hydroxylated monoclinic HfO2(-111) surface bearing 2.3 terminal OH and 2.3 bridging OH per nm², reaction OH* + tBuOH → OtBu* + H2O (surface group's replacement), 1.31 nm² cell by rev-vdW-DF2//r2SCAN+rVV10 (remark: not checked against measurements) => E_ads before reaction (negative = bound) -1.28 eV, reaction energy from separated reactants to separated products -0.05 eV, net energy change from isolated reactants to isolated products at the most favorable site examined -0.20 eV, reaction energy from isolated reactants to adsorbed products (before desorption) -0.88 eV, energy of desorption of the volatile reaction product 0.83 eV
Ge(100)-2×1 covered by OH and H (one each per dimer), same-side OH arrangement along the dimer row, reaction O-H* + SiCl4 → O-SiCl3* + HCl (first ligand exchange), 1.28 nm² cell by HSE06-D3(BJ)//r2SCAN+rVV10 (remark: not checked against measurements) => reactant adsorption energy (negative if bound) -0.60 eV, reaction energy from separated reactants to separated products -0.71 eV, reaction energy from separated reactants to adsorbed products, before desorption -1.09 eV, desorption energy of the volatile product 0.38 eV
amorphous Si2N2O with 1.7 NH2, 3.4 OH and 3.4 NH per nm², etch step (*NH)(*O)Si(OH)2 + H2O(g) → (*NH)Si(OH)3 + *OH (H2O breaking the Si-O back bond; once the site has reacted with 1 H2O), at the Si that starts bonded to O at 1.62, O at 1.63, O at 1.66 and N at 1.71 Å, whose 1.66 Å bond breaks, 1.18 nm² cell by HSE06-D3(BJ)//r2SCAN+rVV10 (remark: not checked against measurements; one patch of a glass that a learned potential made; one site of one small amorphous model; the surface is metastable, as it has a lower form) => E_ads of the reactant (negative if bound) -0.73 eV, E(product) − E(separated reactants) at the best site found -0.16 eV
otherwise clean InAs(001) with the β2(2×4) reconstruction, reaction AsH2C(CH3)3(g) + CH3* → AsHC(CH3)3* + CH4(g) (exchange with a surface group; the molecule's H atom bonds to the surface group's C atom, and the rest of the molecule stays on the surface) at a surface In atom at the trench's edge, a neighbouring As bears H, 2.96 nm² cell by r2SCAN+rVV10 (remark: not checked against measurements) => reactant adsorption energy (negative if bound) -0.97 eV, reaction energy from separated reactants to separated products -0.76 eV, reaction energy from separated reactants to adsorbed products, before desorption -1.02 eV, desorption energy of the volatile product 0.26 eV
a-SiO2 with a surface fluorine concentration of 4.1 at./nm², etch step (*O)3SiF + CHF3(g) → (*O)2SiF2 + *OCHF2 (CHF3 breaking the Si-O back bond), at the Si that starts bonded to F at 1.56, O at 1.61, O at 1.62 and O at 1.64 Å, whose 1.64 Å bond breaks, 1.45 nm² cell by rev-vdW-DF2//r2SCAN+rVV10 (remark: not checked against measurements; one patch of a glass that a learned potential made; one site of one small amorphous model; the surface is metastable, as it has a lower form) => E_ads of the reactant (negative if bound) -0.33 eV, ΔE (separated reactants → product) -1.30 eV, E(product) − E(separated reactants) at the best site found -1.35 eV
free sheet of graphene, etch step O2(g) → 2 O (each on 2 C) (O2 breaking its O-O bond), 1.30 nm² cell by RPBE//r2SCAN+rVV10 (remark: not checked against measurements) => reactant adsorption energy before reaction (negative means binding) 0.07 eV, ΔE_rxn (separated reactants → product) 2.29 eV
a-Al2O3 with a surface fluorine concentration of 7.2 at./nm², etch step *AlF2 + HF(g) → *AlF2-F + H (on 1 O) (HF splitting its H-F bond), at a site with one Al that starts bonded to F at 1.65, F at 1.72, O at 1.79 and O at 1.82 Å, 1.11 nm² cell by HSE06-D3(BJ)//r2SCAN+rVV10 (remark: not checked against measurements; one patch of a glass that a learned potential made; one site of one small amorphous model; the surface is metastable, as it has a lower form) => E_ads of the reactant (negative if bound) -0.90 eV, ΔE (separated reactants → product) -0.93 eV
clean GaP(001)-2×4 with mixed dimers, reaction Ga(C2H5)3(g) → Ga(C2H5)2* + C2H5* (dissociative adsorption; Ga(C2H5)2 goes to the P atom and C2H5 to the Ga atom) at the two atoms of one dimer (bare Ga and bare P), 2.36 nm² cell by RPBE//r2SCAN+rVV10 (remark: not checked against measurements) => reactant adsorption energy (negative if bound) 0.03 eV, reaction energy ΔE, separated reactants → product -0.68 eV
sixfold-coordinated site on ScF3(100), ligand transfer F* + Hacac → acac* + HF, which hands acac to a top Sc atom (originally bonded to 6 F), 1.62 nm² cell by rev-vdW-DF2//r2SCAN+rVV10 (remark: not checked against measurements) => reactant adsorption energy before reaction (negative means binding) -1.62 eV, reaction energy from the separated reactants to the separated products -0.71 eV, reaction energy from the separated reactants to the adsorbed products, before desorption -0.96 eV, energy to desorb the gaseous product 0.25 eV
LiF surface with (100) orientation, ligand transfer F* + SiH2Cl2 → Cl* + SiH2FCl, which hands Cl to a top Li atom (originally bonded to 5 F), 1.18 nm² cell by HSE06-D3(BJ)//r2SCAN+rVV10 (remark: not checked against measurements) => reactant adsorption energy before reaction (negative means binding) -0.52 eV, reaction energy from the separated reactants to the separated products -0.26 eV, reaction energy from the separated reactants to the adsorbed products, before desorption -0.81 eV, energy to desorb the gaseous product 0.55 eV
H-precovered AlN(0001), reaction site excepted, reaction Al(CH3)3(g) + NH2* → NH(Al(CH3)2)* + CH4(g) (exchange with a surface group; the two bonds swap partners) at a surface Al atom, H on three top atoms in four, a neighbouring Al bears H, 1.00 nm² cell by RPBE//r2SCAN+rVV10 (remark: not checked against measurements; the surface rearranged as it relaxed) => reactant adsorption energy (negative if bound) -0.65 eV
Si(100)-(2×1), with one Cl on each dimer atom, etch step Cl(g) → Cl (on the site's own Si), with the surface's Ge-Si parted (the first reaction of Cl• near the Si-Si back bond of (*Ge)(*Si)SiCl2; once the site has reacted with 1 Cl2; Ge in place of one of the site's Si neighbours), 1.18 nm² cell by RPBE//r2SCAN+rVV10 (remark: not checked against measurements; includes the strain of a crowded layer; without the halogen atom's spin-orbit coupling) => E_ads of the reactant (negative if bound) -0.24 eV, ΔE (separated reactants → product) -1.88 eV
F/NH-terminated β-Si3N4(0001) (6.0 F/nm², 6.0 NH/nm²), ligand transfer F* + AlCl2(CH3) → Cl* + AlFCl(CH3), which hands Cl to a top Si atom (originally bonded to 3 N and 1 F), 1.50 nm² cell by ωB97M-V//r2SCAN+rVV10 (remark: not checked against measurements) => reactant adsorption energy before reaction (negative means binding) -0.95 eV, reaction energy from the separated reactants to the separated products 0.37 eV, reaction energy from the separated reactants to the adsorbed products, before desorption -0.62 eV, energy to desorb the gaseous product 0.98 eV
Ag(111) clean surface, reaction AlMe3 → AlMe2* + Me* (dissociative adsorption), 1.15 nm² cell by RPBE//r2SCAN+rVV10 (remark: not checked against measurements) => reactant adsorption energy (negative if bound) 0.39 eV, reaction energy ΔE, separated reactants → product 1.10 eV
(2×1) oxygen-covered W(110) surface at half-monolayer coverage in threefold sites, reaction ZnEt2 → ZnEt* + Et* (dissociative adsorption), 1.13 nm² cell by rev-vdW-DF2//r2SCAN+rVV10 (remark: not checked against measurements) => reactant adsorption energy (negative if bound) -0.98 eV, reaction energy ΔE, separated reactants → product -1.79 eV
Si0.5Ge0.5(100) bearing OH at every dimer Si and H at every dimer Ge, on alternate sides of the dimer row, reaction O-H* + Ti(NMe2)4 → O-Ti(NMe2)3* + HNMe2 (first ligand exchange), 1.22 nm² cell by rev-vdW-DF2//r2SCAN+rVV10 (remark: not checked against measurements; one random arrangement of the alloy) => reactant adsorption energy (negative if bound) -0.87 eV, reaction energy from separated reactants to separated products -1.37 eV, reaction energy from separated reactants to adsorbed products, before desorption -1.61 eV, desorption energy of the volatile product 0.23 eV
CuCl surface with (110) orientation, ligand transfer Cl* + Zn(C2H5)2 → C2H5* + ZnCl(C2H5), which hands C2H5 to a top Cu atom (originally bonded to 3 Cl), 1.60 nm² cell by HSE06-D3(BJ)//r2SCAN+rVV10 (remark: not checked against measurements; the whole slab distorted, so it may not be the real surface) => reactant adsorption energy before reaction (negative means binding) -0.78 eV, reaction energy from the separated reactants to the adsorbed products, before desorption -0.05 eV, E_rxn for the most stable form of the surface found, isolated reactants to isolated products 0.19 eV
4H-SiC(0001) with a single hydrogen atom chemisorbed on each first-layer Si atom, etch step (*C)3Si• + CH3Cl(g) → (*C)3SiCl + CH3(g) (the dangling bond taking Cl from CH3Cl), 0.98 nm² cell by HSE06-D3(BJ)//r2SCAN+rVV10 with a ωB97M-V cluster correction (remark: not checked against measurements; on the hexagonally stacked one of this polytype's two terraces) => E_ads of the reactant (negative if bound) -0.21 eV, reaction energy from separated reactants to separated products -1.33 eV, reaction energy from separated reactants to adsorbed products -1.43 eV, E_des of the gaseous product 0.11 eV
bare GaAs(110) surface, reaction Zn(C2H5)2(g) → ZnC2H5* + C2H5* (dissociative adsorption; ZnC2H5 goes to the As atom and C2H5 to the Ga atom) at two bonded surface atoms (bare Ga and bare As), 1.35 nm² cell by RPBE//r2SCAN+rVV10 (remark: not checked against measurements) => reactant adsorption energy (negative if bound) 0.34 eV, reaction energy ΔE, separated reactants → product -0.34 eV
hydroxylated β-Ga2O3(010), with 5.8 terminal OH and 5.8 bridging OH per nm², reaction O-ZnMe* + H2O → O-Zn(OH)* + CH4 (co-reactant's ligand exchange; following O-H* + ZnMe2 → O-ZnMe* + CH4; the grafted Zn is bonded to one O and two OH of the surface), 1.37 nm² cell by rev-vdW-DF2//r2SCAN+rVV10 (remark: not checked against measurements) => reactant adsorption energy (negative if bound) -0.74 eV, reaction energy from separated reactants to separated products 0.07 eV, reaction energy for the lowest-energy site found, between separated reactants and separated products -0.98 eV, reaction energy from separated reactants to adsorbed products, before desorption -0.14 eV, desorption energy of the volatile product 0.21 eV
clean AlAs(001)-c(4×4)β, reaction H2(g) → H* + H* (dissociative adsorption) at the two atoms of one dimer (bare As and bare As), the dimer is the middle one of its block, 1.28 nm² cell by rev-vdW-DF2//r2SCAN+rVV10 (remark: not checked against measurements) => reactant adsorption energy (negative if bound) -0.03 eV
GaN(10-10) passivated with a single NH2 on every outermost Ga and a single H on every outermost N, etch step *NH + HF(g) → F (held as an anion, near the surface but with no covalent bond to it) + *NH-H (HF splitting its H-F bond), 0.99 nm² cell by RPBE//r2SCAN+rVV10 (remark: not checked against measurements) => E_ads of the reactant (negative if bound) -0.27 eV
bare TiN(100), etch step O2(g) → 2 O (each on 1 Ti) (O2 breaking its O-O bond), 1.16 nm² cell by RPBE//r2SCAN+rVV10 (remark: not checked against measurements) => reactant adsorption energy before reaction (negative means binding) -2.41 eV, ΔE_rxn (separated reactants → product) -5.39 eV
bare GaAs(110) surface, reaction Ga(CH3)3(g) → Ga(CH3)2* + CH3* (dissociative adsorption; Ga(CH3)2 goes to the N atom and CH3 to the Ga atom) at two bonded surface atoms (bare Ga and bare N), 1.35 nm² cell by ωB97M-V//r2SCAN+rVV10 (remark: not checked against measurements; the adsorbed state is at another site) => reactant adsorption energy (negative if bound) -0.96 eV
H-covered 3C-SiC(001)-2×1, reaction Cl(g) + H* → HCl(g) (abstraction by a radical) at a surface Si atom, 1.52 nm² cell by RPBE//r2SCAN+rVV10 (remark: not checked against measurements; an electron probably moves on adsorption; the surface has already gained unpaired spins) => reactant adsorption energy (negative if bound) -0.85 eV
unpassivated MgO(100) surface, reaction H2 → H* + H* (dissociative adsorption), 1.41 nm² cell by ωB97M-V//r2SCAN+rVV10 (remark: not checked against measurements) => reactant adsorption energy (negative if bound) -0.09 eV
bare InP(110), etch step CH3Cl(g) → CH3 (on 1 P) + Cl (on 1 In) (CH3Cl breaking its C-Cl bond), 1.47 nm² cell by RPBE//r2SCAN+rVV10 (remark: not checked against measurements) => reactant adsorption energy before reaction (negative means binding) 0.00 eV, ΔE_rxn (separated reactants → product) -1.09 eV
bare rutile TiO2(110), reaction NH3 → NH2* + H* (dissociative adsorption), 1.15 nm² cell by r2SCAN+rVV10 (remark: not checked against measurements; sensitive to the slab's thickness) => reactant adsorption energy (negative if bound) -1.42 eV, reaction energy ΔE, separated reactants → product -0.68 eV
ZnF2 surface with (110) orientation, ligand transfer F* + GeCl4 → Cl* + GeFCl3, which hands Cl to a top Zn atom (originally bonded to 5 F), 1.65 nm² cell by HSE06-D3(BJ)//r2SCAN+rVV10 (remark: not checked against measurements) => reactant adsorption energy before reaction (negative means binding) -0.79 eV, reaction energy from the separated reactants to the separated products -0.02 eV, reaction energy from the separated reactants to the adsorbed products, before desorption -0.52 eV, energy to desorb the gaseous product 0.50 eV, E_rxn for the most stable form of the surface found, isolated reactants to isolated products -0.13 eV
monoclinic ZrO2(001) carrying 7.5 bridging OH groups per nm², etch step HF(g) → F (on 1 Zr) + H (on 1 O) (HF splitting its H-F bond, starting over Zr and O), 1.07 nm² cell by RPBE//r2SCAN+rVV10 (remark: not checked against measurements) => E_ads of the reactant (negative if bound) -0.29 eV, ΔE (separated reactants → product) -0.85 eV
GaF3(01-12) + 1 GaF3 unit, ligand transfer F* + SiCl4 → Cl* + SiFCl3, which hands Cl to the added Ga atom (originally bonded to 6 F), 2.01 nm² cell by ωB97M-V//r2SCAN+rVV10 (remark: not checked against measurements) => reactant adsorption energy before reaction (negative means binding) -0.67 eV, reaction energy from the separated reactants to the adsorbed products, before desorption -0.30 eV, E_rxn for the most stable form of the surface found, isolated reactants to isolated products -0.88 eV